First-principles data

rev-vdW-DF2 run on reaction Si(CH3)3(N(CH3)2)* → Si(CH3)2(N(CH3)2)* + CH3* on Mo(110) (remark: not checked against measurements) finished: reaction energy E_rxn, non-interacting separate adsorbates = -1.41 eV
RPBE//rev-vdW-DF2 run on reaction N2H4* → 2 NH2* on Ru(0001) precovered with 1.3 PhEt per nm², 1.59 nm² cell, PhEt: ethylbenzene (remark: not checked against measurements) finished: reaction energy E_rxn, non-interacting separate adsorbates = -1.66 eV